compound  symmetry  case  functional  remark  result
H1 I1 O1 Sr1  P6_3mc  tellurium-on-iodine substitution, 1 in 8  r2SCAN+rVV10  -  total magnetization of the cell 1 Bohr magnetons; largest local magnetic moment (spin contribution) 0.563 Bohr magnetons
Y2Pd5Si2 (yttrium palladium silicide)  P4/mmm  neutral interstitial argon, 36-atom cell, from the pure elements  hybrid DFT (HSE06)  doubtful: it includes the strain energy of another functional's geometry  defect formation enthalpy ΔH_f 8.0 eV
rock-salt ZrC  -  fluorine-on-carbon substitution, 1 in 16  hybrid DFT (HSE06)  -  near-Fermi-level density of states (DOS, window half-width ≈ 0.4 eV) 0.167 states/eV per atom
intermetallic Ga8Al3(1 0 0) surface  C2/m  12.8 Å film  DFT (r2SCAN)  doubtful  near-Fermi-level density of states (DOS, window half-width ≈ 0.2 eV) 0.321 states/eV per atom